r²SCAN gives As2Ca3O8 (C2/c) a crystallographic density Dx of 4.05 g/cm³, an E_compound − E_competing phases of 21 meV per atom and an atomisation energy per atom of 5.15 eV atom⁻¹. When As2Ca3O8 (phase not stated) is measured, the density is 3.62 g/cm³ (described as amorphous powder).
r²SCAN+rVV10 predicts that S3Sc2Si2Te3 (P1) has a crystallographic density Dx of 3.93 g/cm³, an E_compound − E_competing phases of 81 meV per atom and an atomisation energy per atom of 4.55 eV atom⁻¹.
r²SCAN gives As2O13Zr4 (C2) a crystallographic density Dx of 4.09 g/cm³ and an atomisation energy per atom of 6.15 eV atom⁻¹.
r²SCAN predicts that YOF (P21/c) has a crystallographic density Dx of 4.84 g/cm³, an E_compound − E_competing phases of 6 meV per atom and an atomisation energy per atom of 6.82 eV atom⁻¹. When YOF (rhombohedral, R-3m) is measured, the density is 5.23 g/cm³ (powder, X-ray density, X-ray diffraction).
r²SCAN+D4 gives ClFNb2O11Ta3 (P1) a crystallographic density Dx of 5.76 g/cm³, an E_compound − E_competing phases of 76 meV per atom and a total density of states (TDOS) at EF of 0.20 per eV per atom.
r²SCAN gives half-Heusler HfPtSn a crystallographic density Dx of 12.84 g/cm³, an E_compound − E_competing phases of -227 meV per atom and an atomisation energy per atom of 6.19 eV atom⁻¹.
r²SCAN predicts that RbMgP (P4/nmm) has a crystallographic density Dx of 2.91 g/cm³, an E_compound − E_competing phases of -116 meV per atom and an atomisation energy per atom of 2.73 eV atom⁻¹.
r²SCAN+rVV10 gives BiNa3O4 (P2/c) a crystallographic density Dx of 5.59 g/cm³, an E_compound − E_competing phases of -76 meV per atom and an atomisation energy per atom of 3.74 eV atom⁻¹.